DFT results

TON-framework SiO2 containing 2 –CF2– bridges by PBE perturbation theory for the electronic part and Born charges, with r²SCAN-D4 force constants => static dielectric constant 3.55
zinc zeolitic imidazolate framework with bromine in the 2-position and nitrogen in the 4,5-positions by PBE perturbation theory with r²SCAN-D4 force constants => static dielectric constant 2.14
SiGeO4 with the LAU topology and 1 bridging sulfur atoms by PBE perturbation theory for the electronic part and Born charges, with r²SCAN-D4 force constants => static dielectric constant 3.90
Zn ZIF with Cl at position 2 and F at 4 and 5 by PBE perturbation theory with r²SCAN-D4 force constants => static dielectric constant 2.13
Be ZIF with F at position 2 and H at 4 and 5 by PBE perturbation theory with r²SCAN-D4 force constants => static dielectric constant 2.06
Be ZIF with Cl at position 2 and F at 4 and 5 by the DFT code (rVV10) => static dielectric constant 2.27, calculated density 1.46 g/cm^3, diameter of the largest sphere that fits in the pores 8.76 Å
ITW-type SiGeO4 with 1 CF2 bridges by PBE perturbation theory for the electronic part and Born charges, with r²SCAN-D4 force constants => static dielectric constant 3.96
LAU-framework SiGeO4 with 4 –NH– linkages by PBE perturbation theory for the electronic part and Born charges, with r²SCAN-D4 force constants => static dielectric constant 4.01